DFT results

r²SCAN+U shifted to the HSE06 gap predicts that RaWF6 (C2/m) has a zero-frequency electronic refractive index of 1.61, an optical dielectric constant of 2.61, a RI at 589 nm of 1.63, a double refraction at long wavelengths of 0.046, a birefringence value (Δn) at λ = 589 nm of 0.050 and an optical absorption edge at 1 μm⁻¹ (direct transitions only) of 5.70 eV.